Q: What does MACE-MPA-0 (machine-learned potential) give for marcasite-type NiSb2 (+1.2% biaxial strain parallel to (001))?
A: The energy relative to the unstrained cell is 2.597 meV/atom and the mean in-plane stress, positive in tension is 1.532 GPa.

Q: What does DFT (PBEsol) give for orthorhombic LaTiO3 (+0.75% biaxial strain parallel to (001))?
A: The longest distance from O to its first shell of neighbours is 2.005 Å and the strain normal to the (001) plane is -0.779 %.